We ran DFT (r2SCAN) on KPuMo2O8 (space group P-3m1) and found that its conduction-band effective mass parallel to the ab plane is 4.0 m_0.